{"compound": "one HF molecule on suspended, defect-free monolayer InSe", "method": "transition-state theory on rev-vdW-DF2 on r²SCAN+rVV10 geometries", "remark": "not checked against measurements; bonds of the sheet break open; the molecule splits and forms again on the way; rough, by a factor of ten or more; no tunnelling", "log₁₀ of the per-pore translocation rate in s⁻¹ from gas at 25 °C and 1 bar": -18.5, "log₁₀ of the per-pore translocation rate in s⁻¹ from gas at 400 °C and 1 bar": -5.4}
{"compound": "one Si atom on freestanding h-BN monolayer with a V_B defect having its 3 rim sites occupied by substitutional O", "method": "transition-state theory on HSE06-D3(BJ) on r²SCAN+rVV10 geometries", "remark": "not checked against measurements; bonds of the sheet break open; the atom probably desorbs more easily than it passes; rough, by a factor of ten or more; no tunnelling", "log₁₀ of the rate in s⁻¹ of crossing the membrane's permeation barrier from the landing site (T = 25 °C)": -24.4, "log₁₀ of the rate in s⁻¹ of crossing the membrane's permeation barrier from the landing site (T = 400 °C)": -3.9}
{"compound": "one S atom on free-standing graphene with a 21.8° tilt boundary of pentagons and heptagons", "method": "transition-state theory on rev-vdW-DF2 on r²SCAN+rVV10 geometries", "remark": "not checked against measurements; bonds of the sheet break open; a lower site may be missing; the atom probably desorbs more easily than it passes; rough, by a factor of ten or more; no tunnelling", "log₁₀ of the rate in s⁻¹ of crossing the membrane's permeation barrier from the landing site (T = 25 °C)": -72.4, "log₁₀ of the rate in s⁻¹ of crossing the membrane's permeation barrier from the landing site (T = 400 °C)": -25.3}
{"compound": "one Ar atom on free-standing graphene with a divacancy whose 4 rim atoms each carry one H", "method": "transition-state theory on rev-vdW-DF2 on r²SCAN+rVV10 geometries", "remark": "not checked against measurements; rough, by a factor of ten or more; no tunnelling", "log₁₀ of the per-pore translocation rate in s⁻¹ from gas at 25 °C and 1 bar": -93.3, "log₁₀ of the per-pore translocation rate in s⁻¹ from gas at 400 °C and 1 bar": -38.1}
{"compound": "one Br atom on free-standing graphene with a four-atom hole (one C and its three neighbours)", "method": "transition-state theory on r²SCAN+rVV10", "remark": "not checked against measurements; bonds of the sheet break open; rough, by a factor of ten or more; no tunnelling", "log₁₀ of the rate in s⁻¹ of crossing the membrane's permeation barrier from the landing site (T = 25 °C)": -3.4, "log₁₀ of the TST pre-exponential factor in s⁻¹ for through-sheet crossing from the landing site, 25 °C": 11.4, "log₁₀ of the rate in s⁻¹ of crossing the membrane's permeation barrier from the landing site (T = 400 °C)": 4.9, "log₁₀ of the TST pre-exponential factor in s⁻¹ for through-sheet crossing from the landing site, 400 °C": 11.5}
{"compound": "one O2 molecule on free-standing monolayer h-BN with a four-atom hole (one N and its three neighbours) whose 6 rim atoms each carry one H", "method": "transition-state theory on RPBE-D3(0) on r²SCAN+rVV10 geometries", "remark": "not checked against measurements; rough, by a factor of ten or more; no tunnelling", "log₁₀ of the per-pore translocation rate in s⁻¹ from gas at 25 °C and 1 bar": -12.1, "log₁₀ of the per-pore translocation rate in s⁻¹ from gas at 400 °C and 1 bar": -2.5}
{"compound": "single Br atom on a pristine freestanding 1H-WS₂ monolayer", "method": "transition-state theory on RPBE-D3(0) on r²SCAN+rVV10 geometries", "remark": "not checked against measurements; bonds of the sheet break open; new bonds form within the sheet; the atom probably desorbs more easily than it passes; rough, by a factor of ten or more; no tunnelling", "log₁₀ of the rate in s⁻¹ of crossing the membrane's permeation barrier from the landing site (T = 25 °C)": -157.4, "log₁₀ of the rate in s⁻¹ of crossing the membrane's permeation barrier from the landing site (T = 400 °C)": -63.6}
{"compound": "single H atom on free-standing single-layer 1H-MoS₂ with a monovacancy in the upper S plane", "method": "transition-state theory on r²SCAN+rVV10", "remark": "not checked against measurements; rough, by a factor of ten or more; no tunnelling", "log10 of the barrier-crossing rate through the sheet in s⁻¹, guest landed from above, 25 °C": -22.8, "log10 of the prefactor for crossing the barrier through the sheet in s⁻¹ (from where it lands from above, 25 °C)": 12.5, "log10 of the barrier-crossing rate through the sheet in s⁻¹, guest landed from above, 400 °C": -2.9, "log10 of the prefactor for crossing the barrier through the sheet in s⁻¹ (from where it lands from above, 400 °C)": 12.8}
{"compound": "single Si atom on free-standing monolayer 1H-WS₂ with two S vacancies, one per face, as close together as possible", "method": "transition-state theory on HSE06-D3(BJ) on r²SCAN+rVV10 geometries", "remark": "not checked against measurements; bonds of the sheet break open; rough, by a factor of ten or more; no tunnelling", "log₁₀ of the rate in s⁻¹ of crossing the membrane's permeation barrier from the landing site (T = 25 °C)": -36.7, "log₁₀ of the rate in s⁻¹ of crossing the membrane's permeation barrier from the landing site (T = 400 °C)": -9.1}